gaseous Te(OMe)2, name: dimethoxotellurium by ωB97M-V//ωB97X-D3(BJ) => weight of Te-centered 5p orbitals in the relaxed anion's excess-electron orbital 91 %, weight of O-centered 2p orbitals in the relaxed anion's excess-electron orbital 6 %, root-mean-square radius of the excess electron's orbital at the optimized anion geometry 1.7 Å
amorphous phase of In-Ga-Zn-O with 1:4:1 cation stoichiometry, Ga atom (bonded to 4 O; 2.96 Å from the defect) at an O vacancy (charge 0; the missing O was bonded to 1 In and 2 Ga; nearest metals Ga at 1.6 Å, Ga at 1.7 Å, In at 2.0 Å, Ga at 3.0 Å and Ga at 3.3 Å) by LAK on r2SCAN geometries (remark: such values missed their lab check; a learned potential made the glass) => ⁷¹Ga quadrupole coupling C_Q (eQV_zz/h) 12.9 MHz
alpha-Si3N4 (No. 159), Se atom occupying a N lattice site (Se_N), on the 6c site with 3 Si neighbours at a mean 1.73 Å by DFT (r2SCAN) => Se–Si nearest-neighbour bond length for charge -3 2.40 Å, Se dopant offset from the lattice site at q = -3 2.11 Å
GaN(0001):H, neutral Mg atom on Ga's site, H on three top atoms in four, 1.05 nm² cell by HSE06-D3(BJ)//r2SCAN+rVV10 (remark: r2SCAN+rVV10 missed its lab check; the polar slab has an unscreened field) => segregation energy from the fifth atomic layer to the top atomic layer (a threefold site) (negative if favourable) -0.29 eV, segregation energy E_seg in the third atomic layer relative to the fifth (negative if favourable) 0.07 eV
Si(100)-(2×1), with one H on each dimer atom, etch step (*Si)2(*SiH)SiH + H2O(g) → (*Si)(*SiH)SiH(OH) + *SiH (H2O breaking the Si-Si back bond), 1.18 nm² cell by r2SCAN+rVV10 (remark: not checked against measurements) => energy of adsorption before the reaction step (negative if bound) -0.25 eV, product energy with respect to the separated reactants -0.06 eV
gas-phase reaction Ir(C5Me5)(cod) + NH3 → Ir(NH2)(cod) + C5Me5H, cod: 1,5-cyclooctadiene by PBE0-D3(BJ) => imaginary frequency of the transition state (absolute value) 591 cm⁻¹, breaking N-H bond length in the transition state 1.473 Å, breaking Ir-C bond length in the transition state 3.220 Å, C-H distance of the forming bond at the TS 1.234 Å, Ir-N distance of the forming bond at the TS 2.041 Å
hcp Ru asymmetric 86° GB (8 -9 1 5)/(4 -3 -1 -15) with interstitial O, site ranked 27 of 143 from the most stable by a learned potential, 0.97 solute atoms per nm² by r2SCAN + Landauer transport (remark: this method missed its lab check on pure metals' clean boundaries) => ΔγGB (specific resistance change from the clean GB) 0.006 fΩ m², RA 0.820 fΩ m², average reflection probability R for electrons incident from the (8 -9 1 5) grain 54.4 %, average reflection probability R for electrons incident from the (4 -3 -1 -15) grain 60.3 %, area-normalised Landauer conductance, G/A 0.6994 ×10¹⁵ S/m²
gas-phase dissociation WO(OMe)2⁺ → WO(OMe) + OCH3⁺ (rearranged) by ωB97M-V//ωB97X-D3(BJ) (remark: not checked against measurements) => dissociation energy at 0 K 4.76 eV
amorphous InGaZnO4 with a low mass density of 5.24 g cm⁻³, O atom (bonded to 2 In and 2 Zn; to 1 In and 2 Zn without the defect; 3.17 Å from the defect) at an O vacancy (charge +2; the missing O was bonded to 3 In and 1 Zn; nearest metals In at 2.4 Å, In at 2.6 Å, Zn at 2.8 Å, In at 3.2 Å and Zn at 3.3 Å) by HSE06 on r2SCAN geometries (remark: such values missed their lab check; a learned potential made the glass; includes a lasting rearrangement of the glass) => C_Q(¹⁷O) 1.97 MHz
amorphous Al2O3 with a surface F density of 7.2 nm⁻², HfCl4 adsorbed, 1.11 nm² cell by rev-vdW-DF2//r2SCAN+rVV10 (remark: not checked against measurements; includes a rearrangement of the surface; one patch of a glass that a learned potential made; the slab has a lower form) => molecular adsorption energy (negative if bound) -1.13 eV
bare m-ZrO2(-111) surface, reacted Cl2 (split into Cl (on O) and Cl (on Zr)), coverage 0.75 per nm² by r2SCAN on r2SCAN+rVV10 geometries (remark: other products may be lower) => E_vac(with adsorbate) − E_vac(without adsorbate) 0.26 eV
SiO2-covered Si(111) (model #2), Si atom (bonded to 4 O at 1.60 to 1.64 Å; 5.6 Å into the amorphous SiO2 from the interface) in a stack by HSE06 ΔSCF (remark: atoms' shifts narrowly missed their lab check; one small model of the interface; the frozen core made Si's shifts 12% too large in test molecules; includes this model's interface dipole) => ΔEB(Si 2p) referenced to the average line position inside the silicon 4.04 eV
Ir(111) surface with a 1/4 ML (2×2) oxygen overlayer in fcc hollow sites, C atom (bonded to 3 H and Pt; 5.4 Å above the adsorbate-free surface's top heavy atom) of intact adsorbed Pt(MeCp)Me3, coverage 0.98 per nm² by r2SCAN ΔSCF on r2SCAN+rVV10 geometries (remark: its lab check passed, but had no case like this; a charge-transfer final state, so the main line may lie higher) => C 1s core-level binding energy relative to EF (calibrated against one experimental peak) 284.13 eV
TiN(001)/a-Al2O3/TiN(001) stack with an interstitial H, 1.1 Å from the electrode's outer plane at interface 1, 8.6×10¹³ per cm² by DFT-PBEsol (remark: one site in one model; its own relaxation would lower it; not checked against measurements) => formation energy at the metal gate Fermi level, chemical potential from H2 molecules 0.70 eV
α-cristobalite SiO2(101) with 4.9 Q³ silanols/nm², C atom (in C2H6Al; bonded to 3 H and Al; one of 2 alike) of the adsorbed product of the step O-SiMe3* + AlMe3 → O-AlMe2* + SiMe4 (earlier: SiMe3(NMe2) binds at O-H and loses NMe2 as HNMe2), coverage 0.61 per nm² by r2SCAN ΔSCF on r2SCAN+rVV10 geometries (remark: its lab check passed, but had no case like this; the product may have lower forms) => carbon 1s ionisation energy referred to the adsorbate-free surface's vacuum level after calibration against a single measured line 289.08 eV
Mo (No. 229), step along [001] on the (110) surface, unreconstructed, one layer high, from the vicinal (320) surface with terraces 11.1 Å wide by r2SCAN+rVV10 on rescaled PBEsol geometries (remark: such dipoles came out smaller than the few measured ones) => step dipole per period along the edge (positive values lower the work function) 0.268 D
gaseous Hf(NCO)3, name: tris(isocyanato)hafnium by B2GP-PLYP-D3(BJ)//ωB97X-D3(BJ) (remark: not checked against measurements) => vertical IP 7.57 eV, ionization energy (adiabatic) 7.17 eV, electron affinity (vertical) 1.40 eV, EA (adiabatic) 1.45 eV, anion VDE 1.63 eV
amorphous SiO2 network averaging 1/6 OH group per Si atom (model stoichiometry Si36O75H6), reaction Si-O + H2O → Si-OH + H-O of one molecule with one Si-O bond, at one 1.62 Å bond picked as typical, with the attacked Si bonded to 4 O, and the leaving O to 2 Si at an angle of 142° to the bond by PBE0-D3(BJ) on r2SCAN+rVV10 geometries (remark: the glass is a bond-switching model) => calculated gamma-point energy gap of the simulation cell before exposure to the molecule 8.32 eV, calculated Eg (supercell, Γ, pre-reaction complex) 7.96 eV, calculated Γ-point band gap of the cell at the transition state 7.92 eV, calculated band gap Eg of the simulation cell (Γ point, product) 8.18 eV
AlSb (F-43m), interstitial O by r2SCAN+rVV10 => O–Al nearest-neighbour bond length for charge -2 1.85 Å
the reaction SiCl(CH3)2* → SiClCH3* + CH3* on Cu(111) by RPBE//rev-vdW-DF2 (remark: not checked against measurements) => reaction energy at infinite separation of the adsorbed species 0.96 eV
gas-phase reaction SiBr3I → SiBr2I + Br by r2SCAN+rVV10//PBE0-D3(BJ) (remark: not checked against measurements) => reaction enthalpy at 298 K 348.4 kJ/mol
aqueous [Zn(C2H8N2)(H2O)4]²⁺, octahedral, singlet, ligand bound by 2 amine N; ligand, in any protonation state: ethylenediamine by B3LYP-D4/C-PCM with no outer waters => highest normal-mode frequency (harmonic) 3833 cm⁻¹
amorphous Ga-Zn-O with Ga:Zn = 2:1, H atom (neighbours Ga at 1.63 Å (which has 3 O), Zn at 1.92 Å (3 O); nearest O at 2.65 and 2.71 Å) at an O vacancy holding one H (charge 0; as H on metal; the missing O was bonded to 2 Ga and 1 Zn; nearest metals Zn at 1.9 Å, Ga at 2.0 Å, Ga at 2.5 Å, Ga at 2.7 Å and Ga at 3.2 Å) by HSE06 on r2SCAN geometries (remark: not checked against measurements; a learned potential made the glass; this form is never the stable one in HSE06) => ¹H isotropic hyperfine coupling constant 21.7 MHz, smallest-magnitude eigenvalue of the ¹H hyperfine matrix 18.4 MHz, ¹H hyperfine coupling tensor principal component (intermediate in magnitude) 20.3 MHz, largest-magnitude principal value of the ¹H hyperfine tensor 26.3 MHz
wurtzite Al0.83Sc0.17N with In on 2.08% of the cation sites, stress-free, one quasi-random Al39Sc8InN48 cell, lowest unconstrained path found for polarization reversal in 48 formula units by r2SCAN+rVV10 => VTS per cation 22.36 Å^3, (c/a)_TS 1.570, calculated Eg (at the transition state) 3.6 eV
gaseous GeMe3(SiCl3), name: trimethyl(trichlorosilyl)germane by ωB97M-V//ωB97X-D3(BJ) => energy of the optimised cation relative to the vertically ionised molecule -0.82 eV
aqueous oxidation of the Ge-Si bond of GeH-Si at a corner of a ten-atom cage cut from silicon and capped with H, as on a (111) face, with Si elsewhere (a cluster model of SiGe) by H2O2, 3 further explicit waters, etchant at 1 mol/L, multistep oxidation by PBE0-D3(BJ)/SMD//B3LYP-D4 (remark: this method missed its lab check; ωB97M-V's barriers for Ge and SiGe are far above those from measured etch rates) => overall free-energy barrier ΔG‡ (25 °C, largest climb from the reactants or any earlier minimum) 108.7 kJ/mol, log10 of the per-bond transition state theory rate in s⁻¹ at 25 °C in 1 M etchant -6.3
the reaction CH3CH(CH3)NCHCHN* → CH3CH(CH3)NCHCH* + N* on Ni/Si-terminated NiSi(111) by r2SCAN+rVV10//rev-vdW-DF2 (remark: not checked against measurements) => reaction energy at infinite separation of the adsorbed species -0.88 eV
AlN(0001) surface terminated by NH2 on three quarters of the top Al and by NH3 on the remaining quarter, reaction RuCpEt(CO)2 → Ru(C5H5)Et(CO)* + CO (RuCpEt(CO)2 = dicarbonyl(cyclopentadienyl)(ethyl)ruthenium), 1.00 nm² cell, gas at 10 Pa by transition-state theory on optB88-vdW//r2SCAN+rVV10 (remark: r2SCAN+rVV10 missed its lab check on sticking probabilities; a lower path may exist; the polar slab has an unscreened field) => log10 of the net turnover frequency in s⁻¹ at 150 °C, neglecting competing reactions -16.5, log10 of the net turnover frequency in s⁻¹ at 250 °C, neglecting competing reactions -13.4, log10 of the net turnover frequency in s⁻¹ at 350 °C, neglecting competing reactions -11.2, log10 of the net turnover frequency in s⁻¹ at 450 °C, neglecting competing reactions -9.6
phosphorus–argon neutral-atom pair in isolation, lowest electronic state found, spin-unrestricted by scalar-relativistic ωB97M-V (remark: unlike r2SCAN's) => number of spin-up minus spin-down electrons with the atoms 0.15 Å apart 1, number of spin-up minus spin-down electrons with the atoms 0.9 Å apart 1
amorphous In-Ga-O with In:Ga = 1:1, Ga atom (neighbours O at 1.83, 1.94, 2.04 and 2.10 Å; nearest metal Ga at 2.71 Å; 1.73 Å from the defect) with the most spin in its sphere at an O vacancy (charge +1; the missing O was bonded to 1 In and 2 Ga; nearest metals Ga at 1.7 Å, Ga at 1.7 Å, In at 2.6 Å, In at 3.6 Å and In at 3.9 Å) by DFT (r2SCAN) (remark: a learned potential made the glass; this form is never the stable one in HSE06) => s-channel spin population in the atom's projector augmented-wave sphere 0.070 electrons, l = 1 projected spin population in the atom's PAW augmentation sphere 0.084 electrons, d spin density integrated over the atom's PAW sphere 0.009 electrons
Ge-substituted InP (F-43m, 3.12% Ge occupancy on the P site, 6.1×10²⁰ cm⁻³), periodic array of neutral dopants, at the undoped r2SCAN+rVV10 lattice by DFT (r2SCAN) (remark: not checked against measurements) => change in the Fermi level's distance below the VBM on including SOC (rigid bands of the undoped host holding as many holes) 0.028 eV
D011 Al3Ni by RPBE + Boltzmann transport (remark: the same calculation in r2SCAN missed its lab check) => phonon-limited electrical resistivity along a at 673 K 36.2 uOhm cm, b-axis phonon-limited resistivity at 673 K 28.2 uOhm cm, electrical resistivity due to phonon scattering at 673 K, current along c 36.1 uOhm cm, average electrical resistivity over crystal directions at 673 K, phonon scattering only 33.1 uOhm cm